Na3Sr2TaO6 (Fddd), (103) surface; DFT (r2SCAN); ionization potential 4.05 eV
Ca4S3Se2Sn (010) (Cmcm); DFT (r2SCAN); ionization potential 3.93 eV
CuN2O6 (010) (Pbca); r2SCAN+U+rVV10; ionization potential 8.35 eV
Ba2BiInS5 (011) (Pnma); r2SCAN+rVV10; ionization potential 5.00 eV
Cd6GeTe8 (F-43m), (110) surface; r2SCAN+rVV10; ionization potential 5.18 eV
LuAg3Sb2S6 (R-3), (10-11) surface; r2SCAN+rVV10; ionization potential 5.56 eV
AlITe (010) (Pnma); r2SCAN+rVV10; ionization potential 6.15 eV
Mo2SeTe3 (001) (Cmce); r2SCAN+rVV10; ionization potential 5.10 eV
AsCdPSi (102) (I2_12_12_1); r2SCAN+rVV10; ionization potential 5.46 eV
O3ScTl (111) (Ibca); DFT (r2SCAN); ionization potential 6.19 eV
O9Ta2Zn4 (100) (Pbcn); DFT (r2SCAN); ionization potential 6.48 eV
Sr4WO7 (P21), (001) surface; DFT (r2SCAN); ionization potential 4.21 eV
AcBa2F5S (103) (P4/nmm); DFT (r2SCAN); ionization potential 4.35 eV
Se5Sn2Zn (001) (P-1); r2SCAN+rVV10; ionization potential 6.08 eV
Ac2O2Te (I4/mmm), (103) surface; r2SCAN+rVV10; ionization potential 3.65 eV
O12TaWY5 (02-1) (P-1); DFT (r2SCAN); ionization potential 3.40 eV
w-InN (10-10); DFT (r2SCAN); ionization potential 5.23 eV
Cu2SiO3 (P212121), (101) surface; DFT (r2SCAN); ionization potential 5.58 eV
HfN4W2 (100) (Pbcn); DFT (r2SCAN); ionization potential 2.84 eV
CdO6Sb2 (0001) (P-31m); DFT (r2SCAN); ionization potential 7.33 eV
DyIn3O6 (111) (Pcca); DFT (r2SCAN) (remark: 4f levels left out); ionization potential 6.16 eV
O7TiV2 (100) (Pa-3); DFT (r2SCAN); ionization potential 8.82 eV
B2O6W (001) (P2_12_12); r2SCAN+U+rVV10; ionization potential 8.40 eV
Mg2O12Zr5 (10-1) (P-1); DFT (r2SCAN); ionization potential 6.66 eV
As4Li7V (100) (C2/c); r2SCAN+rVV10; ionization potential 3.81 eV
GeO6Si2 (001) (C2); DFT (r2SCAN); ionization potential 8.85 eV
Tl2ZnO4 (Fd-3m), (100) surface; DFT (r2SCAN); ionization potential 5.91 eV
Ge3O8Pt (110) (C2/c); DFT (r2SCAN); ionization potential 7.37 eV
BaGe2O12Sr3Ti2 (101) (P4/mmm); DFT (r2SCAN); ionization potential 5.30 eV
As4Mg9Te6Zn3 (11-20) (P3m1); r2SCAN+rVV10; ionization potential 5.17 eV
Ge2O7Ta2 (110) (Cmc2_1); r2SCAN+rVV10; ionization potential 6.40 eV
O12Pb2SnSrTlV3 (001) (P-1); DFT (r2SCAN); ionization potential 6.45 eV